Q: What does PBEsol give for manganese tetraboride in Pnnm (ε_[001] = +1.5%, uniaxial)?
A: The calculated band gap is 0.00 eV.

Task: estimate the PBEsol result for SrFe2S6 in P-31m.
Answer: atomic volume 20.1 Å3/atom

Q: What does PBEsol+SOC give for U2NBiTe2 in P-4m2?
A: The total magnetic moment per atom is 0.67 μB per atom.

Task: estimate the HSEsol result for VSn4Se10 in P-3m1.
Answer: highest spin magnetic moment among all atomic sites 1.982 μ_B